Calculated properties

We ran transition-state theory on r²SCAN+rVV10 on diethyl disulfide adsorbed on clean TiN (100) facet (A = 1.16 nm², P = 10 Pa) (remark: not checked against measurements) and found that its log10 of the equilibrium fractional coverage by the intact molecule at 250 °C, ignoring reactions is -3.4. We ran r2SCAN meta-GGA on Si substituting for Ru at the coincidence interface of RuAl(110) with Ta-terminated WC-type TaN(0001) (areal solute density 1/1.51 nm⁻², commensurate 6:10 surface cells, θ = 24.7°, ε(TaN) = 1.6%, -0.5%) (remark: not checked against measurements; an idealized interface, with no sites tried inside the TaN; a lower, rearranged form isn't counted) and found that its segregation energy at the most stable site, relative to a substitutional site in bulk RuAl (negative = favorable segregation) is -0.16 eV. When the reaction SiHCH3* → CH3* + SiH* on Si-terminated TaSi2(10-12) is calculated with RPBE//rev-vdW-DF2 (remark: the surface itself rearranges), the activation energy from the adsorbed reactant is 1.26 eV. When a Cl atom (bonded to Mo) of intact adsorbed MoO2Cl2 on clean (111) surface of rhodium (1.01 nm⁻² coverage) is calculated with r²SCAN on r²SCAN+rVV10 geometries (remark: at best metastable, as a reacted form is lower), the Bader effective charge of chlorine in the ground state is -0.50 e. We ran LAK on r²SCAN geometries on an O atom (bonded to 1 In, 1 Ga and 1 Zn; 3.22 Å from the defect) at interstitial H (charge -1; as H on metal; nearest metals In at 1.8 Å, In at 2.8 Å, Ga at 3.0 Å, Zn at 3.2 Å and In at 3.3 Å) in underdense amorphous InGaZnO4 of density 5.24 g/cm³ (remark: such values missed their lab check; a learned potential made the glass; usually not the lowest form at this charge; includes a lasting rearrangement of the glass) and found that its ¹⁷O quadrupolar coupling constant C_Q is 5.13 MHz. We ran RPBE//rev-vdW-DF2 on titanium adatom on the aluminum-terminated Al3Ti(110) surface (remark: the same calculation in rev-vdW-DF2 missed its lab check) and found that its E_f vs. bulk Ti is 0.67 eV. When an N atom (in C2H6N; bonded to 2 C, and to Si of the surface) of reacted Sn(NMe2)4 (split into C7H21N3Sn (with CH3 from the slab, with no bond to the surface) and C2H6N (on Si)) on α-cristobalite SiO2(101) with 4.9 Si-CH3 per nm² (coverage 0.61 per nm²) is calculated with PBEsol ΔSCF on r²SCAN+rVV10 geometries (remark: its lab check passed, but had no case like this; other products may be lower), the N 1s core-level binding energy (CLBE, from the surface's pre-adsorption vacuum level, aligned to one measured peak) is 403.22 eV. We ran scalar-relativistic Hartree-Fock on a neutral La atom interacting with a neutral Tl atom in vacuum (lowest electronic state found, head-on collision, vs. center-of-mass energy) (remark: not checked against measurements; lacks spin-orbit coupling, which matters here) and found that its distance of closest approach at 1 eV is 2.534 angstrom, its distance of closest approach at 3 eV is 2.329 angstrom, its distance of closest approach at 10 eV is 2.005 angstrom, its distance of closest approach at 30 eV is 1.675 angstrom and its distance of closest approach at 100 eV is 1.328 angstrom. When Zn/Mo co-substituted wurtzite AlN with cation-site fractions of 37.5% Zn and 12.5% Mo (zero stress, one Al24Zn18Mo6N48 special quasirandom structure (SQS)) is calculated with r²SCAN+rVV10 (remark: not checked against measurements; only r2SCAN+rVV10 found the lowest electronic state; an electronic state is unsure), the lattice constant a is 3.201 angstrom and the c-axis lattice parameter is 5.101 angstrom. We ran r2SCAN meta-GGA on C-doped monoclinic ZrO2 (P21/c) with 12.5% of cation sites substituted (zero stress, one Zr28C4O64 special quasirandom structure (SQS)) (remark: not checked against measurements) and found that its mean high-frequency relative permittivity is 4.47. We ran HSE06 on r²SCAN geometries on an O atom (bonded to 3 In and 1 Zn; 2.43 Å from the defect) at an O vacancy (charge +2; the missing O was bonded to 3 In and 1 Zn; nearest metals In at 2.2 Å, In at 2.6 Å, Zn at 2.7 Å, In at 2.7 Å and In at 3.3 Å) in amorphous In-Ga-Zn oxide (In:Ga:Zn = 2:1:1) (remark: such values missed their lab check; a learned potential made the glass; includes a lasting rearrangement of the glass) and found that its ¹⁷O quadrupolar coupling constant C_Q is 3.03 MHz. We ran PBEsol on HSE06 geometries on a carbon–vacancy defect pair (CO–VO) in baddeleyite (ZrO2) (charge +1, spin 1/2, on the O site with 4 Zr at a mean 2.21 Å and the O site with 3 Zr at a mean 2.09 Å, about C1 symmetry, nucleus: Zr with 6 O at 2.07 to 2.24 Å and 1 C at 2.38 Å, 2.38 Å from the atom with the most spin) (remark: this charge is never the stable one) and found that its quadrupolar coupling constant of ⁹¹Zr is -20.9 MHz and its ∫(ρ↑ − ρ↓) dV over the atom's Voronoi cell is 0.043 electrons. When the gas-phase dissociative electron attachment e⁻ + RuMeCl2 → RuCl2⁻ + CH3 is calculated with CCSD(T)//ωB97X-D3(BJ) (remark: not checked against measurements), the reaction threshold energy from thermochemistry at 0 K is -0.74 eV. We ran PBEsol ΔSCF on r²SCAN+rVV10 geometries on a C atom (in C2H6N; bonded to 3 H and N; one of 2 alike) of the adsorbed product of the step Hf(NMe2)4 → Hf(NMe2)3* + NMe2* on clean (110)-oriented InP surface (0.68 nm⁻² coverage) (remark: not checked against measurements; the product may have lower forms) and found that its ΔEB(C 1s) vs. C bonded to 3 H and 1 N in Hf(NMe2)4(g) is -1.37 eV. When dissociative electron attachment to gas-phase MoF2Cl3 yielding MoFCl3⁻ + F is calculated with PBE0-D3(BJ)//ωB97X-D3(BJ) (remark: not checked against measurements), the reaction threshold energy from thermochemistry at 0 K is 0.88 eV. When aqueous-phase Si-N cleavage by HF + AcOH in Si(NH2)2F-NHSiH3 (SiN cluster model) (associative reaction path, 1 M etchant as a preformed complex, 3 added explicit waters) is calculated with LC-ωPBE-D3(BJ)/SMD//B3LYP-D4 (remark: this method missed its lab check; probably overstates the barrier, as another protonated group would leave first; ωB97M-V's Si-N barriers are far below those from measured etch rates), the ΔG‡(25 °C, largest rise from reactants or any earlier minimum, incl. off-path) is 53.2 kJ/mol and the decadic logarithm of the Eyring–Polanyi rate per bond in s⁻¹ at 25 °C with the pre-formed etchant complex at 1 mol dm⁻³ is 3.5. When the electron-attachment-induced cleavage of vapor-phase ReO2F into neutral ReO2 and the atomic fluorine anion is calculated with ωB97M-V//ωB97X-D3(BJ) (remark: not checked against measurements), the reaction threshold energy from thermochemistry at 0 K is 2.73 eV. When gaseous Se(NMe2)2 (name: bis(dimethylamido)selenium) is calculated with ωB97X-D3(BJ), the Se partial atomic charge (Hirshfeld) is 0.14 e and the stockholder (Hirshfeld) charge on each dimethylamido ligand is -0.07 e. When V2B3 in Cmcm, no. 63 ((011)-oriented single crystal, current in the (011) plane at 90° to [100], completely diffuse boundary scattering at the surfaces) is calculated with r²SCAN + a Boltzmann size-effect model (remark: not checked against measurements; its bulk resistivity comes from a calculation that missed its lab check), the square-wire resistivity at 295 K and 5 nm linewidth is 42.8 μΩ-cm, the square-wire resistivity at 295 K and 10 nm linewidth is 29.5 μΩ-cm and the square-wire resistivity at 295 K and 20 nm linewidth is 22.7 μΩ-cm. When the reaction Ru(EtCp)(dmpd)* → Ru(CH3C(CH)CHC(CH2)CH3)(EtCp)* + H* on Ru(0001) precovered with 1.3 dmpd per nm² (1.59 nm² cell, dmpd: 2,4-dimethylpentadienyl) is calculated with harmonic transition-state theory on r²SCAN+rVV10//rev-vdW-DF2 (remark: the same calculation in rev-vdW-DF2 missed its lab check on clean surfaces' barriers; may be too fast, as any rise to the separated fragments isn't counted), the log10 kf(200 °C) in s⁻¹ is 8.2, the log10 kf(300 °C) in s⁻¹ is 8.9 and the log10 kf(400 °C) in s⁻¹ is 9.5. When SiN(C(CH3)(NCH(CH3)2))(CH(CH3)2) adsorbed on Cu(111) is calculated with RPBE//rev-vdW-DF2 (remark: the same calculation in rev-vdW-DF2 missed its lab check), the formation energy relative to CH4(g), NH3(g), SiH4(g) and H2(g) is 8.96 eV. When an In atom (bonded to 5 O; 3.75 Å from the defect) at an O vacancy (charge +2; the missing O was bonded to 2 In and 2 Zn; nearest metals Zn at 2.1 Å, In at 2.3 Å, In at 2.5 Å, Zn at 3.0 Å and Zn at 3.1 Å) in amorphous In-Zn-O with In:Zn = 1:1 is calculated with r2SCAN meta-GGA (remark: such values missed their lab check, which had only other elements; a learned potential made the glass), the C_Q(¹¹⁵In) is -99 MHz and the quadrupole asymmetry parameter η is 0.44. When an H atom (neighbours Zn at 1.78 Å (which has 3 O), In at 1.88 Å (4 O); nearest O at 2.63 and 2.73 Å) at an O vacancy holding two H (charge 0; as two H on metals; the missing O was bonded to 2 In and 2 Zn; nearest metals In at 2.1 Å, Zn at 2.2 Å, Zn at 2.3 Å, In at 2.3 Å and Zn at 3.3 Å) in amorphous In-Zn-O with In:Zn = 2:1 is calculated with r2SCAN meta-GGA (remark: such values missed their lab check, which had only other elements; a learned potential made the glass), the ²H C_Q is 0.058 MHz and the quadrupole asymmetry parameter η is 0.26. When gaseous ReS3 (name: rhenium trisulfide) is calculated with binary-encounter-Bethe (BEB) theory on Hartree-Fock orbitals with an ωB97M-V threshold (remark: not checked against measurements; its ionization threshold is unsure; Hartree-Fock's electronic state may differ from DFT's), the rate coefficient for ionization by electron impact (Maxwell–Boltzmann distribution, k_BT_e = 2 eV) is 4.7e-16 m³/s, the rate coefficient for ionization by electron impact (Maxwell–Boltzmann distribution, k_BT_e = 3 eV) is 3.7e-15 m³/s, the rate coefficient for ionization by electron impact (Maxwell–Boltzmann distribution, k_BT_e = 5 eV) is 2.3e-14 m³/s and the rate coefficient for ionization by electron impact (Maxwell–Boltzmann distribution, k_BT_e = 10 eV) is 1.1e-13 m³/s.